crystal & system & method & remark & result \\
\hline
amorphous HfO2 on an amorphous InGa3Zn2O8 substrate & Ga atom (bonded to 3 O at 1.83 to 1.84 Å and 1 N at 1.87 Å; bonded to the added N; 6.8 Å into the amorphous InGa3Zn2O8 from the interface) at N on O's site with added H (charge 0; 4.9 Å into the amorphous InGa3Zn2O8 from the interface) in a stack & PBEsol ΔSCF on HSE06 geometries & atoms' shifts narrowly missed their lab check; one small model of the interface; includes a wider rearrangement of the stack & Ga 2p CLS vs. mean BE inside defect-free a-InGa3Zn2O8 -0.59 eV; initial-state contribution to the Ga 2p core-level shift relative to the mean line position inside defect-free amorphous InGa3Zn2O8 -0.38 eV; final-state term in ΔE_B(Ga 2p), taking the interior mean of the defect-free amorphous InGa3Zn2O8 as zero -0.21 eV \\
amorphous oxide of Ga and Zn in the atomic ratio 2:1 & Ga atom (with a share of the trapped electrons; neighbours O at 1.83, 1.83 and 2.00 Å; nearest metal Ga at 2.42 Å; 1.48 Å from the defect) at an O vacancy with one H 3.6 Å away (charge -1; as H on metal; the missing O was bonded to 2 Ga and 1 Zn; the metals nearest to the vacant site are Ga at 1.5 Å, Ga at 1.6 Å, Zn at 2.1 Å, Ga at 3.2 Å and Ga at 3.2 Å) & LAK ΔSCF on r2SCAN geometries & not checked against measurements; a learned potential made the glass; metals trap two of the electrons; includes a lasting rearrangement of the glass; without the cell's charged background, about 0.2 eV higher per unit of positive charge & gallium 2p core-level binding energy minus its mean value in the film without defects -0.86 eV \\
am-Ga2O3 & Ga atom (with a share of the trapped electrons; neighbours O at 1.83, 1.92 and 1.96 Å; nearest metal Ga at 2.51 Å; 1.61 Å from the defect) at an O vacancy (charge 0; the missing O was bonded to 3 Ga; nearest metals Ga at 1.6 Å, Ga at 1.6 Å, Ga at 2.7 Å, Ga at 3.1 Å and Ga at 3.6 Å) & r2SCAN ΔSCF & not checked against measurements; a learned potential made the glass & gallium 2p core-level binding energy minus its mean value in the film without defects -0.86 eV \\
amorphous In-Ga-Zn-O (In:Ga:Zn = 1:1:2) & metal with a share of the trapped electrons at an O vacancy (charge 0) & r2SCAN ΔSCF & not checked against measurements; a learned potential made the glass; some sites include a lasting rearrangement of the glass & site-averaged Ga 2p CLS (22 Ga sites, site BE minus mean Ga BE in the defect-free film) -0.35 eV; lower end of the range of Ga 2p binding-energy shifts ΔE_b at 22 Ga sites (zero at the Ga mean of the film without defects) -0.78 eV; Ga 2p core-level binding energy shift relative to the Ga average in the defect-free film (maximum over 22 sites where the atom is Ga) 0.13 eV; 1σ spread of the Ga 2p core-level binding-energy shift over 22 sites where that atom is Ga 0.24 eV \\
pseudomorphic Al0.25Ga0.75N/GaN(0001) & Ga atom (bonded to 1 H at 1.68 Å and 3 N at 1.91 to 1.93 Å; bonded to the added H; 0.9 Å into the GaN from the interface at the Ga face (0001) of GaN) at an N vacancy with added H (charge 0; 0.9 Å into the GaN from the interface at the Ga face (0001) of GaN) in a stack & r2SCAN ΔSCF on HSE06 geometries & atoms' shifts narrowly missed their lab check; one small model of the interface; the alloy is an ordered stand-in & ΔE_B(Ga 2p) relative to the same atom in the defect-free system 0.32 eV \\
amorphous In-Ga-Zn oxide (In:Ga:Zn = 1:4:1) & Ga atom (with a share of the trapped electrons; neighbours O at 1.92, 2.01, 2.04 and 2.11 Å; nearest metal Zn at 2.73 Å; 1.56 Å from the defect) at an O vacancy (charge 0; the missing O was bonded to 2 Ga and 1 Zn; nearest metals Ga at 1.6 Å, Zn at 1.7 Å, Ga at 2.2 Å, Ga at 2.6 Å and In at 3.3 Å) & HSE06 ΔSCF on r2SCAN geometries & not checked against measurements; a learned potential made the glass & gallium 2p core-level binding energy minus its mean value in the film without defects -0.85 eV \\
amorphous oxide of Ga and Zn in the atomic ratio 5:1 & metal atom (of those within 4 Å) whose 1s level changes most at an O vacancy (charge +2) & r2SCAN ΔSCF & not checked against measurements; a learned potential made the glass; without the cell's charged background, about 0.2 eV higher per unit of positive charge; some sites include a lasting rearrangement of the glass & site-averaged Ga 2p CLS (28 Ga sites, site BE minus mean Ga BE in the defect-free film) 0.49 eV; lower end of the range of Ga 2p binding-energy shifts ΔE_b at 28 Ga sites (zero at the Ga mean of the film without defects) -0.20 eV; Ga 2p core-level binding energy shift relative to the Ga average in the defect-free film (maximum over 28 sites where the atom is Ga) 1.16 eV; site-averaged Ga 2p CLS in 4-fold oxygen coordination (22 sites, site BE minus mean Ga BE in the defect-free film) 0.55 eV; site-averaged Ga 2p CLS in 5-fold oxygen coordination (5 sites, site BE minus mean Ga BE in the defect-free film) 0.08 eV \\
amorphous oxide of Ga and Zn in the atomic ratio 1:2 & metal atom (of those within 4 Å) whose 1s level changes most at an O vacancy (charge +2) & LAK ΔSCF on r2SCAN geometries & not checked against measurements; a learned potential made the glass; without the cell's charged background, about 0.2 eV higher per unit of positive charge; some sites include a lasting rearrangement of the glass & site-averaged Ga 2p CLS (6 Ga sites, site BE minus mean Ga BE in the defect-free film) 0.39 eV; lower end of the range of Ga 2p binding-energy shifts ΔE_b at 6 Ga sites (zero at the Ga mean of the film without defects) -0.33 eV; Ga 2p core-level binding energy shift relative to the Ga average in the defect-free film (maximum over 6 sites where the atom is Ga) 0.90 eV; site-averaged Ga 2p CLS in 3-fold oxygen coordination (3 sites, site BE minus mean Ga BE in the defect-free film) 0.74 eV; site-averaged Ga 2p CLS in 4-fold oxygen coordination (3 sites, site BE minus mean Ga BE in the defect-free film) 0.04 eV \\
Al0.25Ga0.75N/Si3N4 heterostructure formed on the polar surfaces of Al0.25Ga0.75N & Ga atom (bonded to 3 N at 1.95 to 2.02 Å; 1.8 Å from the defect's centre; 4.0 Å into the Al0.25Ga0.75N from the interface at the N face (000-1) of Al0.25Ga0.75N) at an N vacancy (charge -1; 3.3 Å into the Al0.25Ga0.75N from the interface at the N face (000-1) of Al0.25Ga0.75N) in a stack & r2SCAN ΔSCF on HSE06 geometries & atoms' shifts narrowly missed their lab check; one small model of the interface & ΔE_B(Ga 2p) relative to the same atom in the defect-free system -0.46 eV \\
amorphous In-Ga-Zn-O (In:Ga:Zn = 1:1:4) & Ga atom (with a share of the trapped electrons; neighbours O at 1.88, 1.90 and 1.92 Å; nearest metal In at 2.58 Å; 1.55 Å from the defect) at an O vacancy with one H 4.2 Å away (charge -1; as H on metal; the missing O was bonded to 1 In and 3 Zn; the metals nearest to the vacant site are Ga at 1.5 Å, In at 1.8 Å, Zn at 2.5 Å, Zn at 2.6 Å and Zn at 3.3 Å) & LAK ΔSCF on r2SCAN geometries & not checked against measurements; a learned potential made the glass; metals trap two of the electrons, and in HSE06 such forms are almost never as stable as charge +1; without the cell's charged background, about 0.2 eV higher per unit of positive charge & gallium 2p core-level binding energy minus its mean value in the film without defects -0.32 eV \\
amorphous In-Ga oxide (In:Ga = 1:1) & Ga atom (neighbours O at 1.85, 1.86, 2.04 and 2.12 Å; H at 1.67 Å; nearest metal Ga at 3.10 Å; 1.67 Å from the defect) at an O vacancy holding two H (charge +2; as one H on metal and a hydroxyl; the missing O was bonded to 2 In and 2 Ga; nearest metals Ga at 2.0 Å, In at 2.3 Å, Ga at 2.3 Å, In at 3.0 Å and In at 3.3 Å) & LAK ΔSCF on r2SCAN geometries & not checked against measurements; a learned potential made the glass; without the cell's charged background, about 0.2 eV higher per unit of positive charge & gallium 2p core-level binding energy minus its mean value in the film without defects 0.19 eV \\
amorphous In-Ga oxide (In:Ga = 2:1) & Ga atom (neighbours O at 1.86, 1.91, 1.91 and 2.00 Å; H at 1.77 Å; nearest metal In at 3.01 Å; 1.77 Å from the defect) at an O vacancy holding two H (charge 0; as two H on metals; the missing O was bonded to 1 In and 2 Ga; nearest metals Ga at 2.0 Å, Ga at 2.1 Å, In at 2.4 Å, In at 2.9 Å and Ga at 3.6 Å) & HSE06 ΔSCF on r2SCAN geometries & not checked against measurements; a learned potential made the glass & gallium 2p core-level binding energy minus its mean value in the film without defects 0.01 eV \\
Al2O3 on Ga-terminated GaSb(001) & Ga atom (bonded to 4 Sb at 2.63 to 2.67 Å; 6.7 Å into the GaSb from the interface) in a stack & HSE06 ΔSCF & atoms' shifts narrowly missed their lab check; one small model of the interface & Ga 2p core-level shift with respect to the mean binding energy in the GaSb interior 0.02 eV \\
GaP & Sb_Ga center, charge +2, atom: Ga with 4 P at 2.35 to 2.41 Å, 3.9 Å from the defect & r2SCAN ΔSCF & such values missed their lab check, which had only other elements; one k-point can split like atoms by about 0.3 eV & ΔBE(Ga 2p) vs. defect-free bulk 0.64 eV; initial-state contribution to the Ga 2p core-level shift relative to the perfect crystal 0.66 eV; final-state relaxation contribution to the Ga 2p BE shift from the perfect-lattice value -0.02 eV \\
InGaZnO4 quenched into the amorphous state at 3 K ps⁻¹ & random atom, defect-free & r2SCAN ΔSCF & not checked against measurements; a learned potential made the glass & Ga 2p core-level shift (CLS) averaged over 16 sites and referenced to the mean Ga binding energy in the defect-free film -0.07 eV; Ga 2p core-level binding energy shift relative to the Ga average in the defect-free film (minimum over 16 sites) -0.54 eV; E_b(Ga 2p, highest of 16 sites) − E_b(Ga 2p, defect-free film mean) 0.39 eV; site-to-site variation (1σ) in the Ga 2p core-level shift across 16 sites 0.25 eV; site-averaged Ga 2p CLS in 4-fold oxygen coordination (13 sites, site BE minus mean Ga BE in the defect-free film) -0.11 eV \\
4H-SiC & V_C–Ga_Si complex, 4H polytype, charge -1, on the C site with 4 Si at 1.89 Å and the Si site with 4 C at 1.89 to 1.90 Å, atom: Ga with 3 C at 1.99 to 2.08 Å, part of the defect & HSE06 ΔSCF on r2SCAN geometries & such values missed their lab check, which had only other elements & Ga 2p XPS chemical shift vs. Ga on the Si site (q = -1) 0.25 eV \\